DFT results

BiRuS in P21/c, No. 14 was studied in r2SCAN, where its electronic permittivity equals 25.4, its ionic permittivity equals 10.7, its refractive index equals 5.04, its birefringence equals 0.470, its reflectance below the gap equals 0.447 and its electronic polarisability equals 12.6 Å³ per formula unit.